DFT results

SevenNet-l3i5+D3(BJ) (machine-learned potential) run on In4Ga4SSe7 (P3m1), +1.5% biaxial strain in the (0001) plane finished: cell volume per atom = 27.4 A^3/atom
PET-OMat-S (machine-learned potential) run on CdMg4S4Te (R3m) finished: lowest ω_opt(Γ) (< 0 if imaginary) = 30.12 cm^-1
PBE+U run on Na2Li4V2O7 (C2) finished: cell length a = 10.33 Å, b = 5.938 Å, c lattice constant = 5.241 Å, β (conventional cell) = 111.0 deg
rev-vdW-DF2 run on SnGeS2, isolated sheet, +1.5% in-plane uniaxial strain perpendicular to the shortest lattice vector, other dimensions fixed finished: CBM depth below vacuum = 4.04 eV